Calculations on the NbAl$_{5}$ (10$\bar{1}$0) surface (P6$_{3}$22) (t$_{film}$ = 4.3 Å) with PBE yield a surface energy per unit area of 1.69 J/m2.
Calculations on the ZrTiSi$_{2}$ (100) surface (Pmn2$_{1}$) (t$_{film}$ = 5.6 Å) with PET-OMat-S (machine-learned potential) yield a surface energy per unit area of 1.79 J/m2.
With PBE+D3, we obtain for the Cd$_{5}$SSe$_{2}$Te$_{2}$ (11$\bar{2}$0) surface (R3m) (t$_{film}$ = 6.7 Å) (remark: doubtful: it includes the strain energy of another functional's geometry) a surface energy per unit area of 0.41 J/m2.
Calculations on the Li$_{4}$Ag$_{2}$PbBi (11$\bar{2}$0) surface (R3m) (t$_{film}$ = 9.4 Å) with PBE+D3(BJ) (remark: doubtful: it includes the strain energy of another functional's geometry) yield a surface energy per unit area of 0.87 J/m2.
With PBE, we obtain for the Al$_{2}$PAs (11$\bar{2}$0) surface (P3m1) (t$_{film}$ = 11.8 Å) (remark: doubtful: it includes the strain energy of another functional's geometry) a surface energy per unit area of 0.70 J/m2.
With LDA, we obtain for the MgZnSe$_{2}$ (11$\bar{2}$0) surface (R3m) (t$_{film}$ = 10.2 Å) (remark: doubtful: it includes the strain energy of another functional's geometry) a surface energy per unit area of 0.53 J/m2.
Calculations on the AuCuSn$_{2}$ (11$\bar{2}$0) surface (P312) (t$_{film}$ = 11.0 Å) with r2SCAN yield a surface energy per unit area of 0.74 J/m2.
With PBE, we obtain for the titanium(II) selenide (100) surface (Pnma) (t$_{film}$ = 12.8 Å) (remark: doubtful: it includes the strain energy of another functional's geometry) a surface energy per unit area of 1.48 J/m2.
Calculations on the Nb$_{2}$CN (110) surface (P4/mmm) (t$_{film}$ = 6.6 Å) with PET-OMAD-S (machine-learned potential) yield a surface energy per unit area of 1.23 J/m2.
With r2SCAN, we obtain for the sodium plumbite (010) surface (P2$_{1}$2$_{1}$2$_{1}$) (t$_{film}$ = 10.1 Å) (remark: doubtful: it includes the strain energy of another functional's geometry) a surface energy per unit area of 0.78 J/m2.
With PET-OMAD-S (machine-learned potential), we obtain for the (010) surface of GaAl2As2Sb (Cm) (4.2 Å film) a surface energy per unit area of 0.57 J/m2.
Calculations on the TiNiGe (100) surface (Pnma) (t$_{film}$ = 12.2 Å) with LDA yield a surface energy per unit area of 2.70 J/m2.
With PBEsol, we obtain for the tantalum monoboride (001) surface (Fm$\bar{3}$m) (t$_{film}$ = 13.8 Å) (remark: doubtful: it includes the strain energy of another functional's geometry) a surface energy per unit area of 2.46 J/m2.
Calculations on the Pb$_{2}$TeS (110) surface (P4/mmm) (t$_{film}$ = 12.6 Å) with vdW-DF-cx (remark: doubtful: it includes the strain energy of another functional's geometry) yield a surface energy per unit area of 0.25 J/m2.
With PBE, we obtain for the (110) surface of B2 CoFe (Pm-3m) (8.0 Å film) a surface energy per unit area of 2.28 J/m2.
Calculations on the AgSn$_{2}$ (111) surface (Fm$\bar{3}$m) (t$_{film}$ = 11.8 Å) with optB86b-vdW (remark: doubtful: it includes the strain energy of another functional's geometry) yield a surface energy per unit area of 0.61 J/m2.
With r2SCAN, we obtain for the alpha-quartz germanium(IV) oxide (0001) surface (t$_{film}$ = 9.6 Å) (remark: doubtful: it includes the strain energy of another functional's geometry) a surface energy per unit area of 0.59 J/m2.
With PBEsol, we obtain for the gallium bismide (001) surface (P4/nmm) (t$_{film}$ = 9.4 Å) a surface energy per unit area of 0.28 J/m2.
With PBE, we obtain for the (001) surface of hexagonal La2O3 (P-3m1) (18.1 Å film) (remark: doubtful: it includes the strain energy of another functional's geometry) a surface energy per unit area of 0.59 J/m2.
Calculations on the Mg$_{2}$CdZnS$_{4}$ (11$\bar{2}$0) surface (R$\bar{3}$m) (t$_{film}$ = 5.5 Å) with PBEsol yield a surface energy per unit area of 0.95 J/m2.
With r2SCAN, we obtain for the chalcopyrite AISe (110) surface (t$_{film}$ = 12.9 Å) a surface energy per unit area of 0.35 J/m2.
With PBEsol, we obtain for the (0001) face of quartz (silicon(IV) oxide) (P3$_{2}$21) (t$_{film}$ = 7.3 Å) a surface energy per unit area of 2.39 J/m2. Measurements on SiO2 (quartz, P3121) find a mean surface energy of 0.78 J/m² (powder).
With PBEsol, we obtain for the (10-10) surface of TaMoN2 (P-3m1) (7.5 Å film) a surface energy per unit area of 2.35 J/m2.
Calculations on the MgZnO$_{2}$ (11$\bar{2}$0) surface (P3m1) (t$_{film}$ = 4.9 Å) with PBE+D3(BJ) (remark: doubtful: it includes the strain energy of another functional's geometry) yield a surface energy per unit area of 1.51 J/m2.